r2SCAN on HSE06 geometries predicts that an oxygen interstitial next to a monovacancy in diamond cubic Si [Fd-3m] (charge +1, spin 1/2, about C2v symmetry, nucleus: Si with 4 Si at 2.35 Å, 3.86 Å from the atom with the most spin, mean of 2 alike) has a net unpaired spin inside the atomic Voronoi polyhedron of 0.002 electrons.
DD-PBE0 on HSE06 geometries predicts that carbon on the silicon site in β-N4Si3 (charge -3, spin 1/2, about C1 symmetry, nucleus: Si with 4 N at 1.71 to 1.74 Å, 2.53 Å from the atom with the most spin) (remark: this charge is never the stable one) has a net unpaired spin inside the atomic Voronoi polyhedron of 0.022 electrons.
PBEsol on HSE06 geometries predicts that a hydrogen interstitial next to arsenic on the silicon site in alpha-quartz O2Si (charge +1, spin 1/2, about C1 symmetry, nucleus: Si with 4 O at 1.60 to 1.65 Å, 3.19 Å from the atom with the most spin) (remark: this charge is never the stable one) has a net unpaired spin inside the atomic Voronoi polyhedron of 0.006 electrons.
r2SCAN on HSE06 geometries gives a substitutional nitrogen impurity in cubic diamond (C) (charge 0, spin 1/2, about C3v symmetry, nucleus: C with 4 C at 1.54 to 1.55 Å, 2.52 Å from the atom with the most spin, mean of 6 alike) a net unpaired spin inside the atomic Voronoi polyhedron of 0.009 electrons.
PBEsol on HSE06 geometries gives boron on the silicon site in hafnon (HfO4Si) (charge 0, spin 1/2, about Cs symmetry, nucleus: Si with 4 O at 1.62 to 1.63 Å, 3.2 Å from the atom with the most spin) a net unpaired spin inside the atomic Voronoi polyhedron of -0.001 electrons.
PBEsol on HSE06 geometries predicts that a hydrogen interstitial in sinoite (N2OSi2) (charge 0, spin 1/2, about Cs symmetry, nucleus: Si with 1 O at 1.62 Å and 3 N at 1.72 to 1.73 Å, 3.32 Å from the atom with the most spin, mean of 2 alike) (remark: this charge is never the stable one) has a net unpaired spin inside the atomic Voronoi polyhedron of 0.001 electrons.
HSE06 hybrid DFT gives Y on Hf's site next to a vacancy of O in monoclinic HfO2 [P21/c] (charge 0, spin 1/2, on the O site with 3 Hf at a mean 2.08 Å, about C1 symmetry, nucleus: Y with 6 O at 2.14 to 2.29 Å, part of the defect, 4.03 Å from the atom with the most spin) a net unpaired spin inside the atomic Voronoi polyhedron of 0.162 electrons, a Ns↑ − Ns↓ in the atom's PAW sphere of 0.009 electrons, a p-orbital spin population in the atom's PAW sphere of 0.032 electrons, an integrated d spin density inside the atomic PAW sphere of 0.047 electrons and a f component of the site's PAW-sphere spin magnetisation of 0.004 electrons.
DD-PBE0 on HSE06 geometries gives a tin-site vacancy next to fluorine on the oxygen site in rutile O2Sn [P4_2/mnm] (charge -2, spin 1/2, about C1 symmetry, nucleus: Sn with 6 O at 2.06 to 2.08 Å, 3.57 Å from the atom with the most spin) a net unpaired spin inside the atomic Voronoi polyhedron of -0.001 electrons.